HSE06 gives an O vacancy near the interface of orthorhombic Hf0.5Zr0.5O2(100) on amorphous SiO2 (0.7 Å into the orthorhombic Hf0.5Zr0.5O2 from interface 1, at a site bonded to 1 Hf + 1 Zr) (remark: one site in one model; this method missed its lab check) a vertical level above valence band of orthorhombic Hf0.5Zr0.5O2 (charge 0 to +1) of 3.75 eV, an ionic relaxation energy in charge state +1 after a vertical transition from charge state 0 of 1.13 eV and a configuration-coordinate difference ΔQ between the +1 and 0 charge states of 4.3 amu^½ Å.